DFT results

With rev-vdW-DF2, we obtain for an ordered monolayer of the phosphonic acid C8H19O3P (R-PO(OH)2 → RPO3* + H2, R = octyl) on clean rhodium (111) surface (4.6 molecules per nm², 2 per cell) (remark: this kind of calculation missed its lab check) a molecular layer thickness, taken as the vertical distance from the uncoated surface's top atom to the layer's top atom, H not counted of 11.2 angstrom.

With PBEsol on HSE06 geometries, we obtain for a scandium–beryllium defect pair (Sc_Al–Be_Al) in Al1 N1 (charge 0, spin 1/2, about C1 symmetry) a summed spin population Σρ(Al) of 0.02 electrons, a summed spin population Σρ(Be) of 0.01 electrons, a summed spin population Σρ(N) of 0.97 electrons and a summed spin population Σρ(Sc) of 0.00 electrons.